compound & symmetry & system & functional & remark & result \\
\hline
LaRhZnGe2 & I-4m2 & - & r2SCAN meta-GGA & - & imaginary dielectric function ε2 (interband only) at 0.5 eV 44; imaginary dielectric function ε2 (interband only) at 0.75 eV 35; imaginary dielectric function ε2 (interband only) at 1 eV 30; imaginary dielectric function ε2 (interband only) at 1.25 eV 17; imaginary dielectric function ε2 (interband only) at 1.5 eV 22; imaginary dielectric function ε2 (interband only) at 2 eV 18 \\
NH4FePO4·H2O & #7 & - & r2SCAN+U+rVV10 & - & conduction-band effective mass 0.78 m₀ \\
Y5Fe2Te2 (yttrium iron telluride) & #63 & - & r2SCAN+rVV10 & - & density of electronic states at εF 0.40 per eV per atom \\
Sc2ZrGaC (scandium zirconium gallium carbide) & #123 & - & r2SCAN meta-GGA & - & color coordinate L* 77; color coordinate a* 0.00; CIELAB yellow-blue coordinate b* -3; CIELAB chroma C* 3 \\
GeIrO4 & #65 & - & r2SCAN meta-GGA & - & average spin moment per Ir atom including induced moments 0.79 μ_B \\
ScCoSi (scandium cobalt silicide) & #62 & - & r2SCAN meta-GGA & - & bulk modulus 127 GPa \\
InZrSe2 (indium zirconium selenide) & #12 & - & r2SCAN+rVV10 & - & color coordinate L* 70; color coordinate a* -4; CIELAB yellow-blue coordinate b* 5; CIELAB chroma C* 6 \\
Ca2Ni3CuSb4 (calcium nickel copper antimonide) & #115 & - & r2SCAN meta-GGA & - & nickel 3d occupation number per atom 9.0; band center ε_3d − EF of occupied Ni states -1.88 eV; copper 3d occupation number per atom 9.8; band center ε_3d − EF of occupied Cu states -3.29 eV; antimony 5s occupation number per atom 1.7; band center ε_5s − EF of occupied Sb states -9.92 eV \\
Ti2V2Mo3 intermetallic & #166 & - & r2SCAN meta-GGA & - & ħω_p (intraband, unscreened) 4.64 eV; minimum Drude plasma frequency over polarization directions 4.47 eV; lowest plasmon frequency 10.51 eV; opaque-surface solar absorptance α_sol 37 %; visible light transmittance of a 10 nm film 18 %; spectral width of the indefinite-permittivity range 0.00 eV \\
RbCuO2 & Cmcm & - & r2SCAN meta-GGA & - & G-modulus 16.1 GPa; modulus of elasticity 42.3 GPa; ν 0.31; ρ 3.87 g cm⁻³; incompressibility K 29.0 GPa; AU 5.1 \\
Ra2YReO6 (radium yttrium rhenium oxide) & #225 & - & r2SCAN meta-GGA & - & D(EF) with spin-orbit interaction 0.34 per eV per atom \\
Ba2ScIrO6 (barium scandium iridium oxide) & #225 & - & r2SCAN meta-GGA & - & spectral position of the reflectivity minimum 400 nm; reflectivity at the dip 10 % \\
CoGa3 intermetallic & #63 & - & r2SCAN meta-GGA & metallic, and in good metals electrons carry most of the heat & Pugh's ratio B/G 2.05; vl 4.86 km/s; transverse speed of sound 2.65 km/s; average elastic wave velocity vm 2.95 km/s; Debye temp. 362 K; theoretical minimum κL 0.96 W/m-K \\
MgMn3Se4 (magnesium manganese selenide) & #31 & - & r2SCAN+rVV10 & - & effective electron mass in the b direction 2.6 m₀; electron effective mass along c 11 m₀; electron effective mass along [100] 15 m₀ \\
Ca3IrAl3Ge2 & P-62m & 193Ir Mössbauer spectrum & r2SCAN meta-GGA & - & isomer shift (IS) at the Ir site relative to Ir metal 0.64 mm/s \\
Sc4AlGe7 (scandium aluminum germanide) & #119 & - & r2SCAN meta-GGA & - & imaginary dielectric function ε2 (interband only) at 0.5 eV 106; imaginary dielectric function ε2 (interband only) at 0.75 eV 65; imaginary dielectric function ε2 (interband only) at 1 eV 39; imaginary dielectric function ε2 (interband only) at 1.25 eV 26; imaginary dielectric function ε2 (interband only) at 1.5 eV 23; imaginary dielectric function ε2 (interband only) at 2 eV 20 \\